Calculated properties

Q: What does BLYP give for aluminum substituting for silicon (AlSi) in CdSnSiO5 [C2/c] (1-in-4 replacement)?
A: The total magnetic moment per cell is 1 μ_B and the largest atomic spin magnetic moment is 0.201 μ_B.

Task: estimate the DFT-HSE06 result for BaSrLa2F10 [I4/mmm].
Answer: formation enthalpy -4.2 eV atom⁻¹